[PBEsol] Cd1 Se3 Te1 Zn3 [Cm, No. 8], +3% [001] uniaxial strain: energy relative to the unstrained cell = 4.042 meV/atom, uniaxial stress, positive in tension = 1.746 GPa
[r2SCAN] Fe1 Ga12 Ru3 [Amm2, No. 38], under biaxial strain of +1.2% in the (001) plane: lowest optical phonon at the zone centre (negative if imaginary) = 65.28 cm⁻¹
[MACE-MPA-0 (machine-learned potential)] GaAl2N3 [Immm], +1.5% biaxial strain in the (010) plane, other dimensions held: energy relative to the unstrained cell = 5.934 meV/atom, mean in-plane stress, positive in tension = 6.865 GPa
[HISS] Hf1 N4 Nb1 Ti2 [P3m1, No. 156]: density of states within about 0.2 eV of the Fermi level = 0.327 states/eV per atom
[HSE06] As4 Li6 Lu1 Y1 [C2/m, No. 12], under biaxial strain of +2% in the (100) plane: lattice constant a = 15.27 Å, lattice constant b = 4.281 Å, lattice constant c = 7.413 Å, density = 4.742 g/cm³, mean distance to the nearest neighbour = 2.643 Å, shortest distance from As to its first shell of neighbours = 2.551 Å
[PET-OMat-S (machine-learned potential)] Ba3 Cl2 N4 Sr1 [P1, No. 1]: shear modulus (Hill average) = 19.01 GPa, Young's modulus (Hill average) = 48.22 GPa, Poisson's ratio (Hill average) = 0.268, longitudinal speed of sound in a polycrystal = 3.685 km/s, transverse speed of sound in a polycrystal = 2.074 km/s, elastic Debye temperature = 239.7 K
[HSE06] Sr4ZnCd [Cmmm]: transverse speed of sound in a polycrystal = 1.733 km/s, elastic Debye temperature = 167.2 K
[r2SCAN] Cu3 Mg5 [Cmmm, No. 65], fixed Mg5Au3 cell: mean distance to the nearest neighbour = 2.813 Å, mean distance from the Cu site to its first shell of neighbours = 2.897 Å
[PBEsol] Ag1 Ni1 Pt1 Zn1 [I-4m2, No. 119]: density of states within about 0.2 eV of the Fermi level = 0.597 states/eV per atom, mean Fermi velocity = 5.012 10⁵ m/s, shear modulus (Hill average) = 41.56 GPa, Young's modulus (Hill average) = 115.8 GPa, elastic constant C11 = 201.0 GPa, elastic constant C12 = 179.1 GPa
[r2SCAN] wurtzite magnesium telluride: lattice constant a = 4.577 Å, lattice constant c = 7.456 Å, density = 3.730 g/cm³, mean distance to the nearest neighbour = 2.799 Å, shortest distance from Mg to its first shell of neighbours = 2.799 Å, longest distance from Mg to its first shell of neighbours = 2.805 Å; vs expt.: a = 4.52, c = 7.33 Å (wurtzite), density = 3.85 g/cm³ (wurtzite)
[r2SCAN] Cd1 O2 Sr2 Te2 Zn1 [Cm, No. 8] (remark: without LO-TO splitting): highest zone-center phonon = 497 cm⁻¹
[PET-OMAD-S (machine-learned potential)] Al1 In2 N3 [Imm2, No. 44]: volume = 13.6 Å³ per atom
[revTPSS] Rb4MgP2 [R-3m] (remark: doubtful: it includes the strain energy of another functional's geometry): formation energy = -0.33 eV per atom
[MEAM (force field)] C1 Si7 [P-4m2, No. 115], under biaxial strain of -0.5% in the (001) plane: volume = 17.5 Å³ per atom
[EAM (force field)] Al1 Ta2 [P63/mmc, No. 194]: lowest optical phonon at the zone centre (negative if imaginary) = -119.7 cm⁻¹
[BEEF-vdW] Cd4 S2 Se1 Te1 [P3m1, No. 156]: formation energy = -0.58 eV per atom
[vdW-DF-C09] ScS (scandium monosulphide) [P63/mmc, No. 194]: density of states within about 0.4 eV of the Fermi level = 0.614 states/eV per atom
[r2SCAN] Ca4 Ni1 Pd1 Rh2 Zn2 [Cm, No. 8]: mean distance from Pd to its 10 nearest neighbours = 2.892 Å, mean distance from Ni to its 10 nearest neighbours = 2.846 Å
[HSE06] NaAuF2 [P63/mmc] (remark: doubtful: it includes the strain energy of another functional's geometry): formation energy = -1.52 eV per atom
[PET-OMat-S (machine-learned potential)] Ti1 W4 [R-3m, No. 166]: formation energy = -0.09 eV per atom
[LDA] La4Ga2Si3Ge3 [C2] (remark: doubtful: it includes the strain energy of another functional's geometry): formation energy = -0.74 eV per atom
[HSE06] Hf3TiRh4As4 [P-43m]: lattice constant a = 5.983 Å, density = 10.04 g/cm³, mean distance to the nearest neighbour = 2.572 Å
[LDA] Ag1 S1 Se1 Tl1 [I212121, No. 24]: volume = 26.0 Å³ per atom
[TASK] Al6 B1 P7 [R3m, No. 160]: hole mass (harmonic mean over directions) = 0.415 m_e